Simulation summary

## Mg$_{3}$In$_{2}$N$_{4}$ in P2$_{1}$/c, No. 14, NSP calculation
DFT-r2SCAN results
volume: 13.2 Å³ per atom

## Hg$_{2}$MnF$_{6}$ in C2/m, No. 12
r2SCAN+U+rVV10 results
magnetic moment: 0.51 μB per atom

## MnSiO$_{4}$ in I4$_{1}$md, No. 109, (100)-oriented surface
DFT-r2SCAN results
ionization energy: 7.21 eV

## Mn$_{4}$Cu in I4/mmm, No. 139
DFT-r2SCAN results
density: 6.74 g/cm³
energy above competing phases: 19 meV/atom
cohesive energy: 3.41 eV/atom
states at Fermi level: 0.54 per eV per atom